Simulation summary

## BaAu$_2$As$_4$ in Fddd
r2SCAN+rVV10 shifted to the HSE06 gap results
refractive index at 589 nm for light polarized along a: 5.19
index of refraction along b at a wavelength of 589 nm: 5.03
refractive index along the c axis at 589 nm: 4.33

## Na$_4$CoRh$_3$O$_8$ in R$\bar{3}$m
r2SCAN + SOC results
spin splitting of the valence band: 0.00 meV
spin-splitting coefficient α$_{VB}$: 0.00 eV Å
conduction-band spin splitting: 0.00 meV
linear spin-splitting coefficient of the conduction band: 0.00 eV Å

## Hf$_4$Zr$_3$ in P6$_3$/m
DFT-r2SCAN results
imaginary part of the interband dielectric function at 3 eV: 18
imaginary part of the interband dielectric function at 5 eV: 7.1

## Ta$_2$BP in P6$_3$/mmc
DFT-r2SCAN results
optical absorption per unit volume of a small spherical particle in water between 400 and 700 nm: 12 μm²/μm³
optical absorption per unit volume of a small spherical particle in water between 700 and 1350 nm: 4.8 μm²/μm³

## RbAl$_3$P$_6$O$_{20}$ in C222$_1$
r2SCAN shifted to the HSE06 gap results
refractive index n (λ → ∞): 1.55
electronic dielectric constant: 2.40
RI at 589 nm: 1.56
long-wavelength refractive-index anisotropy: 0.006
Δn(589 nm): 0.006
Abbe value: 91

## Cs2PtP2 in Cmcm
r2SCAN+rVV10 shifted to the HSE06 gap results
calculated absorption edge offset above E$_g$: 0.48 eV
direct absorption onset at α = 10 μm⁻¹: 2.22 eV
direct absorption coefficient at 589 nm: 1.7 per μm
ideal solar cell efficiency for a 0.5 μm thick absorber with direct absorption only: 19.6 %

## NaAgMoO$_4$ in Pnma
DFT-r2SCAN results
average QTAIM atomic volume of Na: 8.3 Å³
average QTAIM atomic volume of Ag: 19.4 Å³
average QTAIM atomic volume of Mo: 10.7 Å³
average QTAIM atomic volume of O: 15.9 Å³

## MnRhGa in P63/mmc
DFT-r2SCAN results
average QTAIM atomic volume of Mn: 11.4 Å³
average QTAIM atomic volume of Rh: 18.3 Å³
average QTAIM atomic volume of Ga: 12.8 Å³

## C$_{14}$H$_{10}$BrF$_3$O$_4$ in P$\bar{1}$
r2SCAN+rVV10 results
CBM effective mass: 25.00 m0

## Bi$_3$(TeO$_6$)(BO$_3$) in P6$_3$
DFT-r2SCAN results
average QTAIM atomic volume of Bi: 18.7 Å³
average QTAIM atomic volume of B: 1.5 Å³
average QTAIM atomic volume of Te: 8.6 Å³
average QTAIM atomic volume of O: 14.5 Å³

## Hf$_3$CuZn$_2$ in P4/mmm
DFT-r2SCAN results
imaginary part of the interband dielectric function at 3 eV: 13
imaginary part of the interband dielectric function at 5 eV: 9.5

## BiIn$_2$Se$_4$ in Imma
r2SCAN+rVV10 results
remark: metallic, and in good metals electrons carry most of the heat
bulk-to-shear modulus ratio: 5.93
longitudinal wave velocity: 3.26 km/s
transverse wave speed c$_T$: 1.21 km/s
average elastic wave velocity v$_m$: 1.38 km/s
Θ$_D$: 133 K
glass limit of κ$_{lat}$: 0.33 W m⁻¹ K⁻¹

## Ta$_2$Nb$_5$Ga in I4/mmm
DFT-r2SCAN results
Fermi-level DOS projected onto Ta 5d orbitals (per eV per Ta atom): 0.97
Fermi-level DOS projected onto Nb 4d orbitals (per eV per Nb atom): 1.19
Fermi-level DOS projected onto Ga 4s orbitals (per eV per Ga atom): 0.094
Fermi-level DOS projected onto Ga 4p orbitals (per eV per Ga atom): 0.39

## K$_3$La$_2$ThS$_6$ in C2/m
r2SCAN+rVV10 results
formation energy per atom: -2.11 eV atom⁻¹

## PbIn$_2$Br$_2$Cl$_2$ in C2/m
r2SCAN+rVV10 shifted to the HSE06 gap results
refractive index n (λ → ∞): 2.28
electronic dielectric constant: 5.21
RI at 589 nm: 2.48
long-wavelength refractive-index anisotropy: 0.218
Δn(589 nm): 0.317
direct absorption onset at α = 1 μm⁻¹: 2.44 eV

## ordered Ta$_{2.5}$Nb$_{2.5}$Mo in C2/m
DFT-r2SCAN results
imaginary part of the interband dielectric function at 3 eV: 20
imaginary part of the interband dielectric function at 5 eV: 19